Simulation summary

crystal & symmetry & theory & remark & mixing energy relative to Zr$_2$HfTaC$_2$N$_2$ and Mo$_2$HfTaC$_2$N$_2$ in the C2/m structure [meV per atom] \\
\hline
ZrMo$_3$Hf$_2$Ta$_2$C$_4$N$_4$ & C2/m & DFT (PBEsol) & doubtful: the cell and its end members may not have kept one structure & 0.312 \\